compound; space group; case; method; remark; result
Ga₂GeS; R3̄m; on the lattice of Sc2GeS; PET-OMat-S (machine-learned potential); without LO-TO splitting; ω_max(Γ) 157 cm^-1
CGeSi₂Sn₂; Cm; -; PBEsol; -; average volume per atom 20.8 Å³ per atom
BC₂In₂; I4/mmm; -; MS-B86bl; -; ΔHf 0.80 eV atom⁻¹
Cl₄Cs₂I₂Sn; I4/mmm; -; LDA; -; average volume per atom 31.8 Å³ per atom